Relaxed structures from a DFT study of a Ge dangling bond (backed by two Ge and one O) near the interface of Al2O3 on Ge(001)

They can include metastable forms and reference structures, such as a clean host or a free molecule. Learned potentials proposed many of the starting structures, and made any amorphous part.

A reaction's end (Al52Ge96H6O91), relaxed in r2SCAN:
245
Lattice="11.3521 0 0 0 11.3521 0 0.9681 0.4424 29.8057" pbc="T T T"
O 8.467 8.714 0.072
Ge 2.067 1.997 0.572
Ge 4.273 4.28 0.566
Ge 7.532 1.413 0.701
Ge 10.463 4.798 0.868
Ge 7.292 7.519 0.87
Ge 9.792 9.691 0.905
Ge 0.945 6.432 1.01
Ge 3.343 0.284 1.925
Ge 5.952 2.939 1.885
Ge 5.546 8.89 1.912
Ge 0.235 2.952 1.98
Ge 3.014 5.725 2.139
Ge 8.718 5.886 2.131
Ge 0.155 8.456 2.131
Ge 8.716 11.383 2.273
Ge 1.76 10.048 3.256
Ge 7.313 4.355 3.413
Ge 4.537 7.207 3.421
Ge 10.268 1.475 3.466
Ge 4.647 1.571 3.505
Ge 1.69 4.22 3.541
Ge 7.229 9.887 3.511
Ge 10.122 7.188 3.67
Ge 8.789 2.922 4.822
Ge 3.096 8.611 4.808
Ge 0.371 11.418 4.826
Ge 5.978 0.078 4.914
Ge 3.156 2.884 4.941
Ge 0.274 5.707 4.913
Ge 5.916 5.76 4.861
Ge 8.718 8.625 4.995
Ge 1.728 1.468 6.327
Ge 7.396 1.511 6.299
Ge 10.188 4.319 6.297
Ge 4.54 4.357 6.318
Ge 1.679 7.199 6.27
Ge 7.324 7.156 6.34
Ge 4.498 10.029 6.269
Ge 10.23 10.049 6.28
Ge 8.831 0.115 7.713
Ge 0.27 2.914 7.696
Ge 5.964 2.928 7.711
Ge 8.788 5.748 7.713
Ge 3.111 5.788 7.696
Ge 0.259 8.599 7.698
Ge 5.916 8.621 7.7
Ge 3.132 11.413 7.737
Ge 4.556 1.498 9.14
Ge 10.231 1.521 9.143
Ge 7.394 4.331 9.123
Ge 1.693 4.353 9.112
Ge 4.52 7.204 9.114
Ge 10.2 7.174 9.138
Ge 1.687 10.007 9.106
Ge 7.377 10.031 9.107
Ge 3.087 2.898 10.528
Ge 5.978 5.79 10.475
Ge 3.091 8.602 10.516
Ge 8.777 8.607 10.542
Ge 11.668 11.452 10.515
Ge 8.802 2.925 10.55
Ge 11.645 5.772 10.559
Ge 6.008 11.469 10.564
Ge 4.555 4.361 11.828
Ge 4.506 10.039 11.884
Ge 10.224 10.074 11.893
Ge 1.683 1.485 12.015
Ge 7.437 1.525 12.027
Ge 10.247 4.308 11.96
Ge 1.695 7.233 11.986
Ge 7.343 7.177 11.961
Ge 5.937 3.014 13.308
Ge 3.175 5.745 13.262
Ge 8.826 5.747 13.323
Ge 5.87 8.635 13.31
Ge 11.624 8.734 13.358
Ge 3.146 11.403 13.398
Ge 8.95 11.473 13.422
Ge 11.556 2.835 13.464
Ge 1.805 4.284 14.645
Ge 7.352 10.058 14.611
Ge 4.662 1.464 14.725
Ge 10.196 7.268 14.681
Ge 7.454 4.296 14.771
Ge 4.481 7.173 14.755
Ge 1.648 10.127 14.916
Ge 10.141 1.581 15.142
Ge 11.77 5.854 15.836
Ge 6.466 0.478 15.98
Ge 6.27 6.031 15.986
Ge 8.572 8.545 16.018
Ge 3.123 2.767 16.092
Ge 2.794 8.341 16.143
Ge 7.979 2.445 16.338
Ge 0.59 0.415 16.561
O 7.475 7.214 16.681
O 1.501 7.047 16.821
H 11.054 5.17 17.013
O 1.794 1.881 17.087
O 6.394 3.127 17.365
O 9.134 9.466 17.367
H 5.957 11.501 17.37
O 3.602 9.109 17.457
O 3.596 3.53 17.64
O 5.785 5.83 17.718
O 8.74 2.328 18.031
O 11.728 10.991 18.09
O 6.503 9.142 18.193
Al 5.268 4.201 18.38
Al 6.625 7.329 18.528
Al 1.88 3.129 18.559
Al 1.021 6.757 18.579
Al 4.805 9.158 18.672
O 1.712 5.084 18.811
Al 7.08 2.411 18.946
O 11.45 3.055 18.961
Al 8.372 9.353 18.966
O 5.794 1.296 19.229
O 1.306 8.319 19.198
O 10.781 6.208 19.324
O 8.16 7.561 19.391
Al 11.727 9.771 19.379
Al 9.908 2.222 19.497
O 5.08 7.66 19.561
O 6.652 3.947 19.724
O 4.392 4.745 19.823
O 10.088 9.158 19.828
O 4.484 10.382 19.912
Al 11.242 4.578 20.012
O 7.74 10.657 20.011
O 2.516 2.996 20.223
Al 6.052 11.284 20.18
O 8.152 1.876 20.306
Al 2.737 4.92 20.325
Al 9.817 7.431 20.314
O 10.318 0.699 20.532
O 9.799 3.741 20.649
O 1.393 10.689 20.696
Al 5.652 4.407 21.119
O 2.995 6.57 21.079
Al 3.13 10.465 21.081
Al 8.611 0.318 21.287
O 1.09 4.962 21.28
Al 4.565 7.492 21.258
Al 11.663 0.44 21.648
Al 8.428 3.122 21.555
O 5.678 6.104 21.692
O 11.213 7.389 21.71
O 8.82 6.976 21.815
Al 2.756 2.382 21.867
Al 1.435 6.611 21.918
O 3.483 0.64 22.02
O 6.272 8.489 22.045
O 3.555 9.001 22.025
O 6.294 11.495 21.962
O 4.609 3.271 22.061
Al 7.109 6.957 22.247
O 1.007 1.887 22.336
O 7.286 4.197 22.319
O 8.849 1.675 22.531
O 8.566 10.343 22.605
Al 4.953 0.594 23.043
Al 10.09 7.118 23.045
Al 6.821 9.864 22.988
O 11.321 10.9 23.168
O 2.607 3.259 23.493
O 1.763 6.699 23.58
Al 4.322 3.454 23.802
Al 3.903 9.079 23.783
O 7.415 6.411 23.917
Al 9.788 10.25 23.928
O 5.199 10.372 23.865
Al 0.941 2.692 24.06
Al 7.133 4.576 24.07
Al 8.912 1.832 24.236
O 10.424 5.81 24.238
O 10.06 8.473 24.169
O 4.84 1.813 24.311
O 10.334 2.894 24.412
O 4.445 7.581 24.377
O 7.414 2.749 24.544
O 5.323 4.75 24.545
Al 1.084 10.936 24.587
Al 0.823 5.949 24.733
O 7.277 9.073 24.681
O 2.632 10.016 24.699
O 9.066 11.567 24.963
O 1.388 1.252 25.094
O 0.903 4.254 25.183
Al 7.688 7.417 25.341
Al 9.969 4.408 25.364
Al 4.89 6.324 25.436
O 8.185 4.714 25.637
O 11.276 10.075 25.616
Al 10.728 8.284 25.941
Al 5.21 1.454 26.027
Al 6.594 10.03 26.002
O 6.648 0.416 26.102
O 12.084 7.067 26.116
Al 7.375 3.229 26.285
O 6.349 6.878 26.423
O 9.067 7.616 26.404
Al 3.235 10.175 26.421
O 3.78 0.576 26.546
O 4.997 9.573 26.547
O 2.81 3.146 26.745
O 3.731 5.95 26.742
Al 8.464 11.691 26.723
O 5.756 2.923 26.834
Al 2.169 1.483 26.859
O 8.545 2.149 26.934
Al 0.892 3.865 26.954
O 10.442 4.066 27.029
O 2.789 8.61 27.206
O 7.958 9.956 27.206
Al 2.122 6.886 27.308
H 5.092 8.898 27.288
O 1.713 11.005 27.3
O 11.953 2.204 27.499
Al 11.279 10.562 27.462
O 10.031 0.409 27.559
Al 3.356 4.469 27.716
O 10.703 8.902 27.666
Al 10.167 2.288 27.789
O 1.681 5.168 27.831
Al 8.965 8.652 27.962
Al 6.312 6.905 28.232
H 5.632 2.406 28.372
O 5.176 8.117 28.671
H 5.49 10.747 28.7
O 5.943 5.347 28.896
O 7.893 7.493 28.89
Al 3.538 8.561 28.853
O 2.562 1.411 29.021
O 2.445 7.211 29.127
Al 2.043 11.116 29.097
H 11.023 5.03 29.231
O 5.438 2.105 29.304
O 11.697 10.791 29.339
O 9.674 2.599 29.459
O 3.709 3.996 29.482
O 7.593 0.534 29.685
O 3.152 9.992 29.698
Ge 5.809 11.761 29.776

A reaction's end (Al52Ge96H6O91), relaxed in HSE06:
245
Lattice="11.3521 0 0 0 11.3521 0 0.9681 0.4424 29.8057" pbc="T T T"
O 6.464 0.132 0.019
O 8.525 8.757 0.106
Ge 4.407 4.217 0.473
Ge 2.072 1.978 0.595
Ge 5.112 10.475 0.604
Ge 7.508 1.391 0.72
Ge 10.629 4.864 0.764
Ge 1.089 6.549 0.803
Ge 7.476 7.457 0.835
Ge 9.875 9.713 0.88
Ge 3.378 0.291 1.926
Ge 5.985 2.916 1.914
Ge 3.109 5.75 1.942
Ge 0.334 3.054 1.996
Ge 8.863 5.849 2.096
Ge 0.253 8.476 2.074
Ge 8.83 0.078 2.238
Ge 5.931 8.765 2.16
Ge 1.782 10.102 3.245
Ge 10.337 1.549 3.445
Ge 7.364 4.388 3.37
Ge 4.5 7.214 3.393
Ge 4.668 1.581 3.522
Ge 1.814 4.336 3.496
Ge 10.211 7.224 3.627
Ge 7.432 10.013 3.636
Ge 0.412 0.12 4.818
Ge 8.83 2.973 4.805
Ge 5.969 5.816 4.816
Ge 3.111 8.667 4.793
Ge 6.021 0.133 4.949
Ge 3.203 2.945 4.927
Ge 0.346 5.755 4.89
Ge 8.842 8.633 5.035
Ge 1.773 1.522 6.314
Ge 7.452 1.569 6.309
Ge 4.597 4.409 6.297
Ge 10.246 4.363 6.273
Ge 1.724 7.242 6.273
Ge 7.375 7.189 6.328
Ge 4.548 10.047 6.265
Ge 10.309 10.101 6.304
Ge 8.873 0.151 7.719
Ge 0.308 2.951 7.69
Ge 6.01 2.983 7.71
Ge 3.159 5.826 7.688
Ge 8.836 5.778 7.701
Ge 0.317 8.641 7.717
Ge 5.963 8.648 7.7
Ge 3.177 11.453 7.72
Ge 4.593 1.541 9.13
Ge 10.267 1.564 9.147
Ge 1.729 4.392 9.105
Ge 7.438 4.374 9.128
Ge 4.559 7.238 9.118
Ge 10.232 7.215 9.135
Ge 1.739 10.055 9.114
Ge 7.411 10.068 9.109
Ge 3.114 2.931 10.526
Ge 6.012 5.823 10.481
Ge 3.126 8.636 10.522
Ge 8.804 8.639 10.547
Ge 0.349 11.49 10.516
Ge 8.83 2.959 10.559
Ge 11.672 5.806 10.557
Ge 6.036 11.507 10.562
Ge 4.581 4.391 11.83
Ge 4.535 10.075 11.889
Ge 10.248 10.111 11.892
Ge 1.708 1.52 12.02
Ge 7.458 1.557 12.036
Ge 10.275 4.343 11.968
Ge 7.368 7.21 11.974
Ge 1.714 7.268 11.988
Ge 5.947 3.038 13.318
Ge 3.19 5.772 13.263
Ge 8.848 5.777 13.339
Ge 5.885 8.663 13.319
Ge 11.636 8.766 13.362
Ge 3.159 11.428 13.402
Ge 8.976 11.511 13.426
Ge 11.567 2.857 13.469
Ge 1.811 4.311 14.644
Ge 7.373 10.093 14.605
Ge 4.657 1.496 14.736
Ge 10.2 7.313 14.701
Ge 7.455 4.332 14.781
Ge 4.479 7.208 14.763
Ge 1.655 10.155 14.921
Ge 10.133 1.627 15.158
Ge 11.782 5.89 15.838
Ge 6.466 0.5 15.977
Ge 6.263 6.062 15.999
Ge 8.556 8.578 16.044
Ge 3.104 2.788 16.11
Ge 2.782 8.361 16.162
Ge 7.923 2.49 16.371
Ge 0.575 0.439 16.559
O 7.457 7.25 16.673
O 1.514 7.061 16.826
H 11.059 5.208 17.014
O 1.766 1.905 17.081
O 6.358 3.142 17.369
O 9.087 9.503 17.393
H 5.978 11.518 17.374
O 3.59 9.139 17.46
O 3.567 3.549 17.645
O 5.78 5.848 17.721
O 8.69 2.343 18.041
O 11.702 10.987 18.064
O 6.47 9.157 18.202
Al 5.237 4.224 18.397
Al 6.587 7.355 18.546
Al 1.831 3.145 18.569
Al 0.982 6.756 18.588
Al 4.778 9.19 18.689
O 1.669 5.085 18.808
Al 7.026 2.403 18.963
O 11.399 3.059 18.965
Al 8.33 9.371 18.995
O 5.768 1.26 19.208
O 1.246 8.327 19.177
O 10.739 6.208 19.323
O 8.126 7.576 19.389
Al 11.681 9.78 19.37
Al 9.85 2.229 19.517
O 5.039 7.682 19.559
O 6.579 3.935 19.729
O 4.347 4.779 19.82
O 10.049 9.164 19.837
O 4.44 10.401 19.925
Al 11.189 4.577 20.015
O 7.683 10.655 20.056
O 2.478 3.006 20.218
Al 6.001 11.299 20.236
O 8.094 1.881 20.32
Al 2.692 4.916 20.33
Al 9.775 7.435 20.324
O 10.249 0.7 20.525
O 9.745 3.742 20.649
O 1.346 10.701 20.679
Al 5.599 4.425 21.133
O 2.931 6.566 21.078
Al 3.082 10.483 21.085
Al 4.502 7.492 21.244
O 1.041 4.954 21.275
Al 8.548 11.667 21.327
Al 11.601 0.443 21.625
Al 8.375 3.128 21.567
O 5.637 6.131 21.675
O 11.146 7.364 21.719
O 8.756 6.979 21.807
Al 2.711 2.387 21.869
Al 1.373 6.597 21.924
O 3.423 0.649 22.032
O 3.488 8.981 21.977
O 6.207 11.507 22.014
O 4.534 3.303 22.056
O 6.214 8.515 22.09
O 0.938 1.902 22.29
O 7.242 4.224 22.308
Al 7.051 6.989 22.262
O 8.796 1.685 22.537
O 8.464 10.348 22.657
Al 4.867 0.6 23.114
Al 10.011 7.1 23.051
Al 6.717 9.882 23.078
O 11.222 10.867 23.106
O 2.553 3.231 23.495
O 1.69 6.689 23.585
Al 3.811 9.046 23.73
Al 4.284 3.446 23.811
O 7.374 6.452 23.932
Al 9.712 10.248 23.949
O 5.061 10.355 23.881
Al 0.85 2.705 24.004
Al 7.092 4.6 24.066
Al 8.842 1.854 24.245
O 10.362 5.794 24.237
O 9.959 8.453 24.169
O 4.828 1.844 24.342
O 10.265 2.919 24.396
O 4.413 7.599 24.377
O 7.368 2.793 24.538
O 5.286 4.795 24.467
Al 0.988 10.877 24.502
O 2.509 9.962 24.589
Al 12.105 5.923 24.731
O 7.108 9.123 24.803
O 1.207 1.211 24.973
O 9.01 11.593 24.959
O 0.854 4.233 25.177
Al 9.905 4.403 25.387
Al 4.886 6.333 25.408
Al 7.61 7.476 25.353
O 11.171 10.059 25.559
O 8.133 4.734 25.654
Al 10.678 8.25 25.934
O 6.553 0.413 26.08
O 11.998 6.982 26.149
O 3.577 0.558 26.24
Al 5.099 1.49 26.173
Al 6.375 10.011 26.195
Al 7.253 3.271 26.286
Al 3.185 10.131 26.303
O 9.001 7.644 26.404
O 6.309 6.9 26.455
Al 2.018 1.412 26.604
O 2.739 3.037 26.649
O 5.57 3.135 26.721
O 3.763 5.847 26.685
Al 8.345 11.703 26.678
O 8.437 2.169 26.922
O 2.792 8.477 26.911
Al 0.901 3.825 26.955
O 10.431 4.045 27.041
O 4.848 9.736 26.99
O 1.634 10.968 27.207
Al 2.152 6.803 27.254
O 7.859 9.989 27.276
O 11.9 2.143 27.443
Al 11.201 10.583 27.406
Al 3.514 4.288 27.55
O 9.931 11.758 27.53
O 10.646 8.926 27.639
Al 10.094 2.274 27.744
O 1.806 5.055 27.849
Al 8.915 8.694 27.914
H 5.049 11.384 28.06
O 5.108 0.995 28.207
Al 6.359 6.833 28.265
Al 3.834 8.64 28.411
H 4.203 1.209 28.502
O 6.255 5.206 28.891
O 7.943 7.521 28.915
O 2.471 7.374 28.952
O 5.17 7.765 29.025
Al 2.058 11.066 28.971
O 2.578 1.373 29.074
H 11.033 4.983 29.2
H 5.761 10.082 29.199
O 11.709 10.807 29.289
O 9.597 2.554 29.427
O 3.974 3.739 29.374
O 3.268 9.981 29.388

A reaction's end (Al52Ge96H6O91), relaxed in HSE06:
245
Lattice="11.3521 0 0 0 11.3521 0 0.9681 0.4424 29.8057" pbc="T T T"
O 8.519 8.749 0.079
O 6.574 0.173 0.195
Ge 4.379 4.23 0.49
Ge 2.024 1.991 0.588
Ge 5.005 10.844 0.627
Ge 7.591 1.504 0.783
Ge 10.578 4.923 0.782
Ge 1.072 6.578 0.815
Ge 7.423 7.492 0.81
Ge 9.853 9.72 0.871
Ge 5.983 2.979 1.947
Ge 0.301 3.1 1.981
Ge 3.083 5.774 1.961
Ge 5.784 8.854 1.998
Ge 3.294 0.462 2.088
Ge 8.82 5.921 2.119
Ge 0.232 8.512 2.09
Ge 8.865 0.121 2.256
Ge 1.74 10.155 3.289
Ge 7.345 4.454 3.402
Ge 4.473 7.282 3.365
Ge 10.345 1.602 3.472
Ge 1.771 4.372 3.504
Ge 7.338 10.062 3.539
Ge 4.665 1.709 3.614
Ge 10.183 7.276 3.645
Ge 8.811 3.014 4.816
Ge 5.941 5.892 4.818
Ge 3.089 8.71 4.799
Ge 0.39 0.174 4.861
Ge 6.001 0.175 4.95
Ge 0.316 5.801 4.901
Ge 3.169 3.042 4.984
Ge 8.77 8.708 4.986
Ge 1.763 1.57 6.343
Ge 7.43 1.609 6.314
Ge 10.225 4.403 6.284
Ge 4.573 4.499 6.325
Ge 7.356 7.249 6.325
Ge 1.697 7.288 6.278
Ge 4.529 10.09 6.268
Ge 10.25 10.149 6.293
Ge 3.165 0.139 7.733
Ge 8.844 0.197 7.731
Ge 0.287 2.994 7.705
Ge 5.984 3.031 7.707
Ge 8.813 5.825 7.699
Ge 3.13 5.89 7.715
Ge 0.273 8.686 7.703
Ge 5.943 8.693 7.706
Ge 4.579 1.581 9.136
Ge 1.71 4.432 9.117
Ge 7.419 4.414 9.125
Ge 4.542 7.289 9.132
Ge 10.213 7.252 9.137
Ge 1.709 10.089 9.105
Ge 7.391 10.106 9.117
Ge 10.247 1.601 9.155
Ge 11.682 0.17 10.517
Ge 3.096 2.963 10.531
Ge 5.992 5.857 10.481
Ge 3.098 8.677 10.524
Ge 6.018 0.19 10.568
Ge 8.809 2.995 10.56
Ge 11.651 5.841 10.562
Ge 8.785 8.672 10.551
Ge 4.568 4.419 11.83
Ge 4.515 10.107 11.889
Ge 10.236 10.138 11.893
Ge 1.692 1.545 12.021
Ge 7.446 1.585 12.037
Ge 10.258 4.37 11.969
Ge 7.352 7.235 11.973
Ge 1.701 7.295 11.991
Ge 5.936 3.063 13.316
Ge 3.175 5.794 13.263
Ge 8.829 5.798 13.337
Ge 5.865 8.685 13.314
Ge 11.624 8.789 13.363
Ge 3.145 11.454 13.403
Ge 8.96 11.531 13.427
Ge 11.552 2.879 13.469
Ge 1.803 4.323 14.643
Ge 7.36 10.103 14.6
Ge 4.655 1.512 14.728
Ge 10.192 7.326 14.692
Ge 7.454 4.337 14.781
Ge 4.474 7.218 14.761
Ge 1.653 10.164 14.922
Ge 10.133 1.631 15.16
Ge 11.771 5.9 15.829
Ge 6.459 0.509 15.972
Ge 6.259 6.063 15.993
Ge 8.547 8.583 16.032
Ge 3.104 2.796 16.103
Ge 2.778 8.364 16.161
Ge 7.935 2.485 16.365
Ge 0.578 0.437 16.56
O 7.457 7.248 16.663
O 1.508 7.064 16.819
H 11.046 5.221 17.007
O 1.769 1.904 17.075
O 6.371 3.133 17.366
O 9.089 9.504 17.378
H 5.96 11.529 17.366
O 3.585 9.127 17.468
O 3.578 3.541 17.641
O 5.785 5.839 17.717
O 8.702 2.331 18.038
O 11.712 10.978 18.062
O 6.472 9.145 18.197
Al 5.25 4.212 18.393
Al 6.596 7.344 18.541
Al 1.84 3.136 18.564
Al 0.988 6.741 18.58
Al 4.782 9.166 18.688
O 1.685 5.074 18.794
Al 7.041 2.388 18.957
O 11.408 3.046 18.963
Al 8.348 9.355 18.983
O 5.785 1.241 19.195
O 1.257 8.307 19.178
O 10.746 6.188 19.312
O 8.139 7.562 19.375
Al 11.694 9.764 19.364
Al 9.863 2.209 19.516
O 5.053 7.662 19.562
O 6.594 3.919 19.726
O 4.359 4.752 19.822
O 10.061 9.145 19.821
O 4.454 10.378 19.925
Al 11.193 4.561 20.013
O 7.704 10.635 20.041
O 2.487 2.993 20.215
Al 6.022 11.272 20.214
O 8.109 1.86 20.314
Al 2.701 4.905 20.32
Al 9.783 7.417 20.311
O 10.268 0.68 20.527
O 9.755 3.722 20.652
O 1.361 10.676 20.675
Al 5.612 4.394 21.13
O 2.946 6.553 21.069
Al 3.095 10.451 21.083
O 1.052 4.945 21.262
Al 4.522 7.471 21.252
Al 8.557 11.644 21.322
Al 11.622 0.42 21.626
Al 8.389 3.101 21.568
O 5.643 6.096 21.681
O 11.154 7.348 21.698
O 8.766 6.947 21.795
Al 2.728 2.364 21.859
Al 1.385 6.591 21.905
O 3.442 0.625 22.012
O 3.506 8.961 21.992
O 6.246 11.487 21.988
O 4.564 3.258 22.056
O 6.233 8.476 22.083
O 0.964 1.873 22.297
O 7.248 4.186 22.312
Al 7.064 6.945 22.26
O 8.814 1.656 22.533
O 8.494 10.314 22.644
Al 10.027 7.066 23.032
Al 4.895 0.563 23.068
Al 6.751 9.838 23.072
O 11.269 10.851 23.119
O 2.574 3.217 23.482
O 1.69 6.68 23.567
Al 3.848 9.022 23.748
Al 4.296 3.41 23.806
O 7.387 6.396 23.924
Al 9.754 10.214 23.928
O 5.103 10.332 23.853
Al 0.887 2.669 24.016
Al 7.1 4.55 24.073
O 9.992 8.422 24.148
Al 8.87 1.816 24.241
O 10.372 5.749 24.207
O 4.813 1.784 24.324
O 10.295 2.875 24.393
O 4.417 7.544 24.365
O 7.375 2.731 24.527
O 5.294 4.732 24.509
Al 1.033 10.869 24.526
O 2.575 9.983 24.613
Al 12.115 5.886 24.701
O 7.127 9.065 24.783
O 9.052 11.55 24.938
O 1.302 1.196 25
O 0.876 4.205 25.162
Al 7.625 7.423 25.34
Al 9.919 4.367 25.368
Al 4.881 6.294 25.425
O 8.144 4.671 25.645
O 11.209 10.022 25.554
Al 10.702 8.212 25.902
Al 5.168 1.417 26.084
O 11.997 6.936 26.12
O 6.589 11.693 26.092
Al 6.406 9.947 26.2
Al 7.297 3.191 26.284
Al 3.22 10.109 26.337
O 3.686 0.541 26.444
O 6.332 6.829 26.447
O 9.033 7.57 26.372
Al 2.082 1.408 26.676
O 2.748 3.056 26.675
O 3.752 5.839 26.719
Al 8.406 11.64 26.653
O 5.664 2.941 26.793
O 8.508 2.104 26.873
Al 0.893 3.808 26.939
O 2.726 8.463 26.915
O 4.864 9.533 26.871
O 10.437 4.025 27.021
O 7.958 9.92 27.191
O 1.656 10.961 27.201
Al 2.107 6.799 27.257
O 11.917 2.13 27.434
Al 11.236 10.526 27.404
O 9.972 11.71 27.545
Al 3.428 4.319 27.624
O 10.685 8.859 27.618
Al 10.125 2.239 27.736
O 1.748 5.06 27.86
Al 8.962 8.611 27.882
Al 6.39 6.759 28.25
Al 3.866 8.561 28.347
H 4.527 11.077 28.751
O 5.333 11.615 28.836
O 6.254 5.148 28.899
O 7.991 7.435 28.887
H 6.903 9.793 28.929
O 2.49 7.346 28.959
O 5.19 7.692 29.01
Al 2.081 11.042 28.97
O 2.475 1.357 29.142
H 6.408 9.275 29.142
H 10.993 5.05 29.21
O 3.345 9.963 29.281
O 11.742 10.711 29.275
O 9.624 2.599 29.402
O 3.93 3.768 29.392
